Compound; Symmetry; Method; Result; experiment
HfVMo(211); Imma, orthorhombic; r2SCAN; work function 3.88 eV; -
Ti5NbC3; C2/m, monoclinic; PBEsol; "ρ 5.21 g cm⁻³; energy relative to the most stable decomposition products 40 meV atom⁻¹; DOS at E_F 0.64 per eV per atom"; -
La2ZnTi3O10; I-4m2, tetragonal; G0W0@r2SCAN; "electron Fermi-surface complexity factor from one-shot GW 2; G0W0 electron effective mass along the lightest direction 0.48 m₀; assured Fermi surface complexity factor for electrons from G0W0 2; assured conduction-band density of states effective mass in the G0W0 approximation 1.12 m₀"; -
Ca2Hf7O16; R-3; r2SCAN; "ρ 8.64 g cm⁻³; energy relative to the most stable decomposition products 3 meV atom⁻¹; atomization energy per atom 7.51 eV per atom"; density = 8.346 g/cm³ (powder)